Computed values

DFT (PBE) predicts that the delta′-dititanium nitride (001) surface (6.7 Å film) has a mean distance to the nearest neighbour of 2.054 Å, a distance between the film's outermost nuclei of 4.682 Å and a shortest distance between two atoms of 1.997 Å. r2SCAN meta-GGA predicts that the TiRuO4 (100) surface [No. 113] (9.3 Å film) has a mean distance to the nearest neighbour of 1.867 Å, a distance between the film's outermost nuclei of 9.103 Å and a shortest distance between two atoms of 1.802 Å.